First-principles data

Crystal & Symmetry & Functional & Result \\
\hline
In$_{3}$SrBa$_{5}$ & P6$_{3}$/mcm, No. 193 & DFT (r2SCAN) & N(E$_{F}$) 1.12 per eV per atom \\
Sr3PdSn3Bi2 & P-62m & r2SCAN+rVV10 & DOS(E$_{F}$) (with SOC) 0.44 per eV per atom \\
Au$_{3}$Na$_{2}$RbP$_{2}$ & R$\bar{3}$m, No. 166 & r2SCAN shifted to the HSE06 gap & refractive index extrapolated to infinite wavelength 3.33; high-frequency relative permittivity 11.1; optical constant n at 589 nm 3.44; double refraction at long wavelengths 0.767; Δn(589 nm) 0.418; E$_{onset}$ (direct absorption, α = 1/μm) 1.10 eV \\
NiNb$_{3}$P$_{6}$O$_{24}$ & P1, No. 1 & r2SCAN+U & C44 41.8 GPa; C55 24.6 GPa; C66 41.3 GPa; C14 4.4 GPa; C15 5.2 GPa; C16 2.3 GPa \\